GGA-PBEsol predicts that RuPt (P-6m2) (under an applied pressure of 8 GPa) has an electronic density of states near the Fermi level (within about 0.2 eV) of 1.307 states/eV per atom and an avg. Fermi velocity vF of 3.777 10⁵ m/s.
r²SCAN gives In2NiSn (P3m1) (at 8 GPa) an electronic density of states near the Fermi level (within about 0.2 eV) of 0.470 states/eV per atom.
rVV10 gives BaBrI (F-43m) an average volume per atom of 43.6 Å³/atom.
LAK predicts that YAlN2 (R3m) has an average volume per atom of 14.5 Å³/atom.